| compound | space group | functional | remark | energy relative to the composition-weighted average of BaAuAgGe2 and BaAuAgSn2 in their I-4m2 forms [meV per atom] |
|---|---|---|---|---|
| BaAuAgSnGe | C2 | optPBE-vdW | doubtful: the cell and its end members may not have kept one structure | 6.302 |
| Ba2Au2Ag2SnGe3 | C2 | HISS+SOC | doubtful: the cell and its end members may not have kept one structure | -2.890 |